Simulation summary

Compound  Space group  Method  p-type doping limit above the VBM [eV]  n-type Fermi-level pinning position below the conduction band edge [eV]
Cd4Mg3S7  P63  the study of doping limits (r2SCAN, against HSE06's band edges)  0.24  -0.48